Computed values

r2SCAN+rVV10 and r2SCAN gives HgZn2Se3 in Cc, #9 an elastic constant (C11) of 100 GPa, an elastic constant (C12) of 48.5 GPa, an elastic constant (C13) of 40.6 GPa, an elastic constant (C22) of 101 GPa, an elastic constant (C23) of 40.5 GPa and an elastic constant (C33) of 105 GPa.